Computed values

Ir(111) with its terrace covered by 3.9 F per nm², etch step *IrF4 + *F → IrF5(g) (the Ir is an adatom, and takes F from the terrace), 1.02 nm² cell by RPBE//r2SCAN+rVV10 (remark: not checked against measurements; the open-shell product is less sure) → energy of reaction with the products at infinite separation 1.79 eV, ΔE<sub>des</sub> of the gaseous product 1.60 eV, E<sub>des</sub> (from the most stable adsorbed form found) 1.58 eV
MoOBr* → MoBr* + O* on Mo(110) by rev-vdW-DF2 (remark: this method puts whole depositions too far uphill) → reaction energy relative to isolated adsorbed species, without coadsorbate interactions -0.04 eV
amorphous InGaZnO<sub>4</sub> generated with a cooling rate of 270 K/ps, O atom (bonded to 2 In, 1 Ga and 1 Zn; 3.43 Å from the defect) at interstitial H (charge -1; as a hydroxyl; nearest metals In at 2.5 Å, In at 2.5 Å, In at 2.8 Å, Zn at 2.8 Å and In at 3.0 Å) by r2SCAN meta-GGA (remark: such values missed their lab check; a learned potential made the glass; metals trap two of the electrons, and in HSE06 such forms are almost never as stable as charge +1) → ¹⁷O C_Q -3.07 MHz, electric-field-gradient (EFG) asymmetry η 0.61
Pt1 Sn1 Sr1 (Pnma), r2SCAN structure, axes b < a < c by LAK → G/A (ballistic) across (111) 0.333 ×10¹⁵ S/m²
clean Ru(0001) surface, reaction [C5H14NSi]* + HfCp(NMe2)3 → NMe2* + [C5H14NSi]Hf(C5H5)(NMe2)2* (HfCp(NMe2)3 = (cyclopentadienyl)tris(dimethylamido)hafnium) at a full inhibitor layer of (dimethylamino)trimethylsilane (bound by SiMe3(NMe2) → SiC5H14N* + ½ H2; 1.9 per nm²), 1.57 nm² cell by rev-vdW-DF2//r2SCAN+rVV10 (remark: not checked against measurements; from a constrained structure, not a true saddle) → transition-state energy relative to the separated reactants 2.70 eV, surface reaction barrier starting from the adsorbed state 2.77 eV
amorphous-phase Al<sub>2</sub>SiO<sub>5</sub>, reaction Si-O + H2O → Si-OH + H-O of one molecule with one Si-O bond, at one 1.57 Å bond picked for a low transition state, with the attacked Si bonded to 4 O, and the leaving O to 1 Si and 1 Al at an angle of 147° to the bond, with the molecule beside it, before it reacts by r2SCAN+rVV10 (remark: a learned potential made the glass; other bonds change too) → Bader charge on the attacked Si atom 3.24 e, leaving O Bader charge -1.61 e, Bader charge of the oxygen from the molecule -1.39 e, net atomic charge of the transferred H from Bader analysis 0.68 e
CH<sub>3</sub>CH<sub>2</sub>CH<sub>2</sub>* → CH<sub>3</sub>CHCH<sub>2</sub>* + H* on Co(0001) by optB88-vdW//rev-vdW-DF2 (remark: not checked against measurements) → reaction energy relative to isolated adsorbed species, without coadsorbate interactions -0.33 eV
SiI3N(CH3)2 adsorbed on Si-terminated hexagonal MoSi2(10-11) by r2SCAN+rVV10//rev-vdW-DF2 (remark: the same calculation in rev-vdW-DF2 missed its lab check) → binding energy to the surface (negative if bound) -0.86 eV, formation energy relative to CH<sub>4</sub>(g), NH<sub>3</sub>(g), SiH<sub>4</sub>(g), HI(g) and H<sub>2</sub>(g) -1.39 eV
gas-phase dissociative ionization e⁻ + Nb(O)Me2 → NbMe2⁺ + O + 2 e⁻ by r2SCAN-D4//ωB97X-D3(BJ) (remark: not checked against measurements) → thermochemical threshold E<sub>th</sub>(0 K) 14.47 eV
3C-silicon carbide (F-43m), V<sub>C</sub>–V<sub>Si</sub> center, 3C polytype, charge 0, spin 1, about C3v symmetry, nucleus: Si with 4 C at 1.88 to 1.89 Å, 4.72 Å from the atom with the most spin, mean of 3 alike by r2SCAN on HSE06 geometries (remark: the isotropic part lacks core polarization) → ²⁹Si Fermi contact term 0.97 MHz, silicon-29 dipolar hyperfine coupling constant (A∥ − A<sub>iso</sub>)/2 -0.08 MHz
a-TiO<sub>2</sub> with an OH site density of 4.1 sites/nm², reaction O-H* + HfCl4 → O-HfCl3* + HCl at a full inhibitor layer of butanethiol (bound by BuSH + OH* → C4H9S* + H2O; 2.7 per nm²), 1.46 nm² cell, gas at 10 Pa by transition-state theory on rev-vdW-DF2//r2SCAN+rVV10 (remark: not checked against measurements; an unconfirmed saddle; one patch of a glass that a learned potential made; with estimated vibrations) → Arrhenius activation energy at 250 °C, relative to the adsorbed state 0.87 eV, log10 of the rate constant from the adsorbed state in s⁻¹ at 250 °C 4.7, log10 of the reverse rate constant in s⁻¹ at 250 °C 12.0, base-10 logarithm of the reactive sticking coefficient, 250 °C 0.0
a-InGaZnO (In:Ga:Zn = 2:1:2), O atom (bonded to 2 In, 1 Ga and 1 Zn; 3.45 Å from the defect) at interstitial H (charge +1; as a hydroxyl; nearest metals Ga at 2.3 Å, Ga at 2.3 Å, Zn at 2.7 Å, In at 2.8 Å and Zn at 3.0 Å) by LAK on r2SCAN geometries (remark: such values missed their lab check; a learned potential made the glass) → ¹⁷O C_Q 3.19 MHz